Simulation summary

Within rev-vdW-DF2, an ordered monolayer of the phosphonic acid C12H27O3P (R-PO(OH)2 → RPO3H* + ½ H2, R = dodecyl) on clean Al(111) (4.84 molecules per nm², 1 per cell) (remark: not checked against measurements; a thicker slab binds a little more weakly) is found to have a reaction energy per molecule (from the uncoated surface and the gas, negative if favourable) of -3.35 eV and a reaction energy per area (from the uncoated surface and the gas, negative if favourable) of -16.2 eV/nm².